According to HSE06 on r2SCAN+rVV10 geometries, a parallel bilayer of WSi2N4 in AbBcBbA BcCaCcB stacking (at +2% biaxial strain, sites lettered from the bottom, anions in capitals) (remark: not checked against measurements) has an atom-averaged electrostatic potential of the upper layer minus that of the lower layer of 156.3 mV.